Formula & Space group & Theory & Result \\
\hline
Na$_2$TlRhCl$_6$ & R3 & r2SCAN+rVV10 & VB1–VB2 splitting 0.16 eV \\
ordered ZrCuSiAs$_{0.5}$P$_{0.5}$ & P4mm & r²SCAN & elastic modulus c$_{11}$ 275 GPa; elastic modulus c$_{12}$ 78.2 GPa; elastic modulus c$_{13}$ 87.4 GPa; elastic modulus c$_{33}$ 204 GPa; elastic modulus c$_{44}$ 88.3 GPa; elastic modulus c$_{66}$ 109 GPa \\
Bi2Se3 & P21/m & r2SCAN+rVV10 & mean Bader atomic volume of bismuth 24.1 Å³; mean Bader atomic volume of selenium 35.1 Å³ \\
SrNi4SbAs2 & P4/mmm & r²SCAN & real part ε$_1$ of the complex permittivity for 633 nm light -6.2; ε$_2$ at 633 nm 10 \\
TiTa3Nb & C2/m & r²SCAN & density of electronic states at ε$_F$ 1.34 per eV per atom \\
Sc$_4$MgCu$_2$Au & R$\bar{3}$m & r²SCAN & 3d orbital population per Sc atom (occupied states) 2.0; centroid of the occupied Sc 3d PDOS (E$_F$ = 0) -1.65 eV; 3d orbital population per Cu atom (occupied states) 9.7; centroid of the occupied Cu 3d PDOS (E$_F$ = 0) -3.11 eV; 5d orbital population per Au atom (occupied states) 9.5; centroid of the occupied Au 5d PDOS (E$_F$ = 0) -5.53 eV \\
LaPdAg & Pnma & r²SCAN & mean Bader atomic volume of lanthanum 22.3 Å³; mean Bader atomic volume of palladium 23.9 Å³; mean Bader atomic volume of silver 21.9 Å³ \\
Zr$_2$Pd$_2$Al & C2/c & r²SCAN & density of electronic states at ε$_F$ 0.78 per eV per atom \\
Au$_6$Ga$_2$Sn & C2/m & r²SCAN & formation energy per atom -0.08 eV per atom \\
Pd$_5$Si$_2$ & C2/c & r²SCAN & volume 14.7 Å³ per atom \\
La$_4$Y$_3$Mg & P4/mmm & r²SCAN & interband part of Im ε(ω) at a photon energy of 0.5 eV 57; interband part of Im ε(ω) at a photon energy of 0.75 eV 41; interband part of Im ε(ω) at a photon energy of 1 eV 37; interband part of Im ε(ω) at a photon energy of 1.25 eV 34; interband part of Im ε(ω) at a photon energy of 1.5 eV 27; interband part of Im ε(ω) at a photon energy of 2 eV 19 \\
La4CuO7 & C2/m & r²SCAN & EFG tensor eigenvalue V$_{zz}$ for Cu -3.27 ×10²¹ V/m²; η$_Q$(Cu) 0.89; absolute value of eQV_zz/h at the copper nucleus 17.4 MHz; Cu NQR frequency ν$_{NQR}$ (highest line) 9.77 MHz \\